{"formula": "CsPdRbSe₂", "sg": "C2/m", "case": "C2/m configuration, 43% heteroatomic pairs", "xc": "hybrid DFT (HSE06)", "relative energy vs. the C2/m ordering with 71% heteroatomic pairs [meV/atom]": -2.540}